DFT results

crystal; functional; remark; ideal brittle fracture energy of the perfect lattice on the GB planes [J m⁻²]
(40-43) twin grain boundary in WC-structure TaN; r²SCAN; not checked against measurements; 6.43